{"formula": "tetragonal ordered Cd0.6Zn0.4S0.6Te0.4", "sg": "I-4m2, No. 119", "xc": "PET-OMAD-S (machine-learned potential)", "shear modulus (Hill average) [GPa]": 19.31, "Young's modulus (Hill average) [GPa]": 51.85, "elastic constant C11 [GPa]": 90.20, "elastic constant C12 [GPa]": 28.09, "elastic constant C13 [GPa]": 46.17, "elastic constant C33 [GPa]": 71.87}
{"formula": "tetragonal Pb4CdSe5", "sg": "I4/mmm, No. 139", "xc": "GFN1-xTB (tight binding)", "shear modulus (Hill average) [GPa]": 28.42, "Young's modulus (Hill average) [GPa]": 75.33, "elastic constant C11 [GPa]": 134.4, "elastic constant C12 [GPa]": 103.2, "elastic constant C13 [GPa]": 28.51, "elastic constant C33 [GPa]": 96.61}
{"formula": "monoclinic Ag2MnSiSSe3", "sg": "Cm, No. 8", "xc": "DFT-PBEsol", "shear modulus (Hill average) [GPa]": 15.31, "Young's modulus (Hill average) [GPa]": 42.41, "largest spin moment on one atom [μB]": 4.166, "Poisson's ratio (Hill average)": 0.385, "longitudinal speed of sound in a polycrystal [km/s]": 3.999, "transverse speed of sound in a polycrystal [km/s]": 1.728}
{"formula": "trigonal CuNiAl", "sg": "P3m1, No. 156", "xc": "EAM (force field)", "shear modulus (Hill average) [GPa]": 29.44, "Young's modulus (Hill average) [GPa]": 77.87, "elastic constant C11 [GPa]": 109.6, "elastic constant C12 [GPa]": 48.88, "elastic constant C13 [GPa]": 47.17, "elastic constant C33 [GPa]": 160.1}
{"formula": "triclinic ordered CuBTe0.25S0.25Se1.5", "sg": "P1, No. 1", "xc": "PET-OMAD-S (machine-learned potential)", "shear modulus (Hill average) [GPa]": 48.56, "Young's modulus (Hill average) [GPa]": 124.5, "Poisson's ratio (Hill average)": 0.282, "longitudinal speed of sound in a polycrystal [km/s]": 5.256, "transverse speed of sound in a polycrystal [km/s]": 2.896, "elastic Debye temperature [K]": 376.0}
{"formula": "rhombohedral DyInSe2", "sg": "R-3m, No. 166", "xc": "MACE-MPA-0 (machine-learned potential)", "shear modulus (Hill average) [GPa]": 21.50, "Young's modulus (Hill average) [GPa]": 52.72, "elastic constant C11 [GPa]": 64.99, "elastic constant C12 [GPa]": 13.02, "elastic constant C13 [GPa]": 17.40, "elastic constant C33 [GPa]": 62.81}
{"formula": "tetragonal CsCuO", "sg": "I4/mmm, No. 139", "xc": "DFT-r2SCAN", "shear modulus (Hill average) [GPa]": 9.60, "Young's modulus (Hill average) [GPa]": 25.79, "elastic constant C11 [GPa]": 44.27, "elastic constant C12 [GPa]": 19.98, "elastic constant C13 [GPa]": 16.82}
{"formula": "trigonal BaBiSbO6", "sg": "P312, No. 149", "xc": "DFT-r2SCAN", "shear modulus (Hill average) [GPa]": 37.17, "Young's modulus (Hill average) [GPa]": 97.59, "elastic constant C11 [GPa]": 186.3, "elastic constant C12 [GPa]": 95.83, "elastic constant C13 [GPa]": 48.24}
{"formula": "Li3AgY4Se8", "sg": "P-3m1", "xc": "PET-OMAD-S (machine-learned potential)", "shear modulus (Hill average) [GPa]": 24.91, "Young's modulus (Hill average) [GPa]": 63.12, "elastic constant C11 [GPa]": 94.43, "elastic constant C12 [GPa]": 32.06, "elastic constant C13 [GPa]": 18.80, "elastic constant C33 [GPa]": 81.56}
{"formula": "tetragonal ordered InAs0.875Sb0.125", "sg": "P-4m2, No. 115", "xc": "DFT-PBEsol", "shear modulus (Hill average) [GPa]": 24.90, "Young's modulus (Hill average) [GPa]": 64.69, "elastic constant C11 [GPa]": 91.71, "elastic constant C12 [GPa]": 26.67, "elastic constant C13 [GPa]": 42.82, "elastic constant C33 [GPa]": 75.01}
{"formula": "hexagonal Ti3Ru3Si2Ge", "sg": "P-6, No. 174", "xc": "MACE-MPA-0 (machine-learned potential)", "remark": "doubtful: it relaxed to a cell whose proportions differ from the given one's by over 8%", "shear modulus (Hill average) [GPa]": 78.92, "Young's modulus (Hill average) [GPa]": 208.8, "elastic constant C11 [GPa]": 334.4, "elastic constant C12 [GPa]": 142.5, "elastic constant C13 [GPa]": 163.5, "elastic constant C33 [GPa]": 209.2}
{"formula": "orthorhombic Pd2Bi", "sg": "Cmc2_1, No. 36", "xc": "MACE-MPA-0 (machine-learned potential)", "shear modulus (Hill average) [GPa]": 17.95, "Young's modulus (Hill average) [GPa]": 50.73, "Poisson's ratio (Hill average)": 0.413, "longitudinal speed of sound in a polycrystal [km/s]": 3.177, "transverse speed of sound in a polycrystal [km/s]": 1.222, "elastic Debye temperature [K]": 153.5}